Computed values

| Compound | Case | Functional | Interatomic distance from Zn to the ligand's N donor atom [Å] | r_min(Zn–O_water) [Å] | Longest Zn–water bond distance [Å] |
|---|---|---|---|---|---|
| aqueous [Zn(NCS)(H2O)5]⁺ | octahedral, singlet, ligand bound by 1 N; ligand, in any protonation state: thiocyanate | B3LYP-D4/C-PCM with no outer waters | 2.001 | 2.157 | 2.174 |